## 4H-SiC [P63mc, hexagonal], Mo substitutional on Si (Mo_Si), polytype 4H, Si k-site, defect charge +1, spin S = 1/2, no carrier-phonon scattering, N_def = 1×10²⁰ cm⁻³
PBEsol (partly with r2SCAN force constants) + T-matrix and Boltzmann transport results
remark: the same calculation in r2SCAN missed its lab check on dopants that give free carriers; the defect's scattering is probably a little low; leaves out scattering by the defect's spin or reorientation; rough, as its electronic state depends on the k-points; the force constants are rough; sensitive to a small gap between the defect's levels
κL (⊥ c, 300 K): 153 W/m-K
lattice contribution to the thermal conductivity in the c direction at room temperature: 135 W/m-K